crystal, case, functional, remark, relative energy (bulk P42/mnm rutile plus free H₂O at 0 K taken as zero) [meV per cation]
a free-standing (100) film of 6 cation layers cut from rutile (P42/mnm) TiO2, "2×2 cell, with 8 H2O taken up on each face per 54 Å² cell", PBEsol on r2SCAN+rVV10 geometries, not checked against measurements; these methods wrongly put other TiO2 phases below rutile, -323.9